First-principles data

Formula & Space group & Case & Theory & Result \\
\hline
MnP-type NiGe & - & (001) surface, 5.7 Å thick film & DFT (PBEsol) & density of states within about 0.2 eV of the Fermi level 0.560 states/eV per atom \\
L1₁-ordered PtCu & - & (11$\bar{2}$0) surface, 9.6 Å thick film & DFT (PBE) & density of states within about 0.2 eV of the Fermi level 0.588 states/eV per atom \\
Si2CGe & R3m & (11-20) surface, 7.1 Å film & PBEsol+D3(BJ) & density of states within about 0.2 eV of the Fermi level 0.212 states/eV per atom \\
AgY & Pm$\bar{3}$m & (110) surface, 7.6 Å thick film & DFT (PBEsol) & density of states within about 0.2 eV of the Fermi level 0.974 states/eV per atom \\
Mg$_{3}$ZnIn$_{2}$ & P$\bar{6}$2m & (010) surface, 5.0 Å thick film & DFT (r2SCAN) & density of states within about 0.2 eV of the Fermi level 0.361 states/eV per atom \\
ScHf3 & - & (0001) film, about 10 Å thick, with Ta for the outermost Hf & DFT (PBEsol) & density of states within about 0.2 eV of the Fermi level 1.213 states/eV per atom \\
SnBi & Cmce & - & PBE+D3 & density of states within about 0.2 eV of the Fermi level 0.528 states/eV per atom \\
tetragonal rutile VO$_{2}$ & - & - & DFT (PBE) & density of states within about 0.2 eV of the Fermi level 0.513 states/eV per atom; spin polarisation near the Fermi level 96.60 %; largest spin moment on one atom 1.051 μB \\